Computed values

rev-vdW-DF2 gives the reaction Mo(CH3C(CH2)(CH3)N)((CH3)3CN)* → Mo((CH3)3CN)* + CH3C(CH2)(CH3)N* on Si-terminated Mo5Si3(110) (remark: this method puts whole depositions too far uphill) an energy of reaction with all species adsorbed separately of 0.46 eV.
HSE06-D3(BJ)//r2SCAN+rVV10 predicts that the reaction O-Sb(NMe2)2* + H → O-Sb(NMe2)* + HNMe2 (ligand's removal by a hydrogen atom; following O-H* + Sb(NMe2)3 → O-Sb(NMe2)2* + HNMe2; the grafted Sb is bonded to one O of the surface) on alpha-cristobalite SiO2 (101) surface, single silanol coverage 4.9 /nm² (slab model with a 1.63 nm² lateral cell) (remark: not checked against measurements) has an energy change on going from the separated reactants to the separated products of -1.43 eV.